First-principles data

At the ωB97M-V//ωB97X-D3(BJ) level, gaseous Ir(CH3)F5 shows a multiplicity of the most stable spin state of 4.
At the RPBE level, Al segregant at the coincidence interface between Mo(110) and β-Si3N4(0001) (solute coverage 1 atom per 1.05 nm², 15:2 coincidence cell, 19.5° rotation, Si3N4 strained 3.6% and 1.5%) (remark: not checked against measurements; an idealized interface, with no sites tried inside the Si3N4) shows a min E_seg vs. substitutional solute in bulk Mo (E_seg < 0: segregation favored) of -0.32 eV.
At the optB88-vdW//rev-vdW-DF2 level, the reaction CH3NH* → CH3* + NH* on Al-terminated Al3Ta(110) (remark: the same calculation in rev-vdW-DF2 missed its lab check; the program warned about an electronic state) shows an Ea from the adsorbed reactant of 1.98 eV.
At the PBE0-D3(BJ)//ωB97X-D3(BJ) level, the gas-phase dissociative ionization e⁻ + P(OH) → P⁺ + OH + 2 e⁻ (remark: not checked against measurements) shows a thermochemical onset at 0 K of 14.28 eV.